Simulation summary

crystal	space group	case	method	calculated band gap [eV]
Sn₃Si₂	No. 166	(0001) in-plane biaxial strain of +2%	HSE	0.00